crystal & case & theory & remark & log₁₀ of uptake rate on Si3N4 over SiO2 (lower limit, 150 °C) & log₁₀ of uptake rate on Si3N4 over SiO2 (lower limit, 250 °C) & upper limit of log10 of the uptake rate on Si3N4 over that on SiO2 at 150 °C & upper limit of log10 of the uptake rate on Si3N4 over that on SiO2 at 250 °C \\
\hline
amorphous Si3N4 with 4.3 NH2 and 4.3 NH per nm² versus amorphous SiO2 with 4.1 OH per nm² & initial uptake of HfCl4 after the inhibitor acetic acid (100 Pa; a full layer wherever it stays), precursor at 10 Pa & transition-state theory on r2SCAN+rVV10 (no better than guessing on published processes) & this method missed its lab check on sticking probabilities; first steps on ideal surfaces, not a film's selectivity; one patch of a glass that a learned potential made; the limits are for a further step that takes 1 s or no time; the slab has a lower form; this approach missed its lab check on selectivity; uptake on Si3N4 may be too high; uptake on SiO2 may be too low & 0.0 & -5.2 & 2.5 & 2.9 \\